{"formula": "InSiSe₃", "sg": "P3̄1m, #162", "case": "selenium-site phosphorus (P_Se)", "xc": "HSE06", "(+/0) donor level above the valence band [eV]": 0.33, "donor ionization energy (+/0) [eV]": 1.30, "acceptor ionization energy (0/-) [eV]": 0.59, "(0/-) acceptor level below the conduction band [eV]": 1.04}
{"formula": "Zn₂MoO₄(TeO₃)", "sg": "P2₁, #4", "case": "zinc-site aluminum (Al_Zn), at (0.02, 0, 0.26), Wyckoff 2a", "xc": "r²SCAN with HSE06 band edges", "ZPL energy for hole capture by the 0 charge state [eV]": 3.61, "dFC (hole capture, initial charge state 0) [eV]": 1.02, "average phonon energy ⟨ħω⟩ for hole trapping at a defect of charge 0 [meV]": 78, "lower-bound Huang-Rhys factor for capture of a hole by the defect with charge 0": 13.1, "crossing-point barrier for nonradiative multiphonon hole capture by the center in charge state 0 [eV]": 1.65, "luminescence band maximum for radiative capture of a hole by the defect with charge 0 [eV]": 2.59}